First-principles data

cubic perovskite O3PbTi, Pm-3m starting model by SCAN → energy relative to the P4mm phase 28.62 meV per atom